First-principles data

[r2SCAN-D4//PBE0-D3(BJ)] gas-phase reaction HfCl3(acac) → HfCl2(acac) + Cl, acac: acetylacetonato (remark: not checked against measurements): bond dissociation enthalpy at 298 K = 411.4 kJ mol⁻¹
[PBE0-D3(BJ)//ωB97X-D3(BJ)] gas-phase IrF₃(OH) fragmentation yielding IrF₃ and OH (remark: not checked against measurements): 0 K bond dissociation energy = 3.27 eV
[r2SCAN+rVV10//rev-vdW-DF2] H atom transfer from adsorbed CH₃CHCH₃ to the Si-terminated C54-TiSi₂(111) surface, leaving CH₃CCH₃* (remark: not checked against measurements): energy change of the surface reaction, each species adsorbed on its own = 0.66 eV
[scalar-relativistic ωB97M-V] free pair of neutral potassium and mercury atoms, lowest electronic state found, relative to the separate atoms (remark: not checked against measurements): interaction energy ΔE_int at 0.3 Å = 8739.2 eV, interaction energy ΔE_int at 0.35 Å = 5885.9 eV, interaction energy ΔE_int at 0.4 Å = 4074.3 eV, interaction energy ΔE_int at 0.45 Å = 2888.8 eV, interaction energy ΔE_int at 0.5 Å = 2102.6 eV, interaction energy ΔE_int at 0.6 Å = 1191.9 eV
[PBEsol] Mg- and Mo-codoped o-ZrO₂ (Pca2₁), Mg at 3.12% and Mo at 3.12% of the cation sublattice, stress-free, one quasi-random Zr30MgMoO64 cell, single domain, axis 1 the long one and 3 along the polarization as counted from fluorite (remark: not checked against measurements): d33 = -2.6 pm/V, d31 = -4.8 pm/V, d32 = -3.1 pm/V, d15 = -4.3 pm/V, d24 = 10.3 pm/V, clamped-film piezoelectric coefficient d33,f along c = -4.96 pm/V
[r2SCAN+rVV10] amorphous SiO₂ with 4.1 OH per 100 Å² of surface, reaction [C2H3O2]* + Mo(cht)(CO)3 → [C2H3O2]Mo(cht)(CO)2* + CO (Mo(cht)(CO)3 = tricarbonyl(cycloheptatriene)molybdenum) at a full inhibitor layer of acetic acid (bound by AcOH + OH* → C2H3O2* + H2O; 3.4 per nm²), less one molecule per cell,, 1.45 nm² cell (remark: not checked against measurements; one patch of a glass that a learned potential made; the slab has a lower form): reaction energy to the adsorbed products, relative to the separated reactants = 0.57 eV, reaction energy including product desorption, relative to the separated reactants = 0.80 eV
[r²SCAN] yttrium cadmium germanide Y₂CdGe₂ [No. 127]: lattice parameter along the a axis = 7.295 angstrom, c = 4.201 angstrom
[rev-vdW-DF2 with HSE06 band edges] wurtzite GaN [P63mc], Mn on Ga's site, with the pure elements as reservoirs (remark: not checked against measurements): defect formation enthalpy with the Fermi energy at midgap = 1.69 eV, thermodynamically stable charge state at EF = E_VBM + Eg/2 = 1 e